| Compound | Space group | Functional | Result |
|---|---|---|---|
| triclinic C17H15NO3 | P-1 | r²SCAN+rVV10 shifted to the HSE06 gap | 589 nm index of refraction with vibration direction approximately normal to (100) 1.72; index of refraction at 31° to the b-axis for a wavelength of 589 nm 1.96; n(589 nm) at 47° from c 2.08 |
| orthorhombic AgScF4 | Cmmm | r²SCAN shifted to the HSE06 gap | refractive index n along [100] at λ = 589 nm 1.60; index of refraction for b-polarized light (589 nm) 1.51; nc(589 nm) 1.56 |
| trigonal LaAlMoO6 | P312 | r²SCAN shifted to the HSE06 gap | refractive index perpendicular to the c axis at 589 nm 2.24; nc(589 nm) 2.22 |
| triclinic Na2CuRhF8 | P-1 | r²SCAN shifted to the HSE06 gap | index of refraction at 589 nm along a principal axis tilted 44° from a 1.54; index of refraction at 44° to the b-axis for a wavelength of 589 nm 1.65; n(589 nm) at 25° from c 1.69 |
| monoclinic K3Sc2SbTe6 | C2/m | r²SCAN+rVV10 shifted to the HSE06 gap | RI (λ = 589 nm, ⊥ ab plane) 2.92; index of refraction for b-polarized light (589 nm) 3.96; refractive index n along [100] at λ = 589 nm 3.97 |
| rhombohedral CaLa2GeO6 | R-3 | r²SCAN shifted to the HSE06 gap | refractive index perpendicular to the c axis at 589 nm 2.02; nc(589 nm) 1.96 |
| trigonal Pr2O2(CN2) | P-3m1 | r²SCAN shifted to the HSE06 gap | refractive index perpendicular to the c axis at 589 nm 1.90; nc(589 nm) 2.22 |
| Tl2ReO2F4 | C2/m | r²SCAN+rVV10 shifted to the HSE06 gap | n(589 nm) at 32° from c 1.87; index of refraction for b-polarized light (589 nm) 1.95; index of refraction at 589 nm along a principal axis tilted 34° from a 2.34 |